{"compound": "ordered Al0.5In0.5F2", "space_group": "C2/c", "method": "r2SCAN", "mean Al-site bond distance (CN = 6) [Å]": 1.815}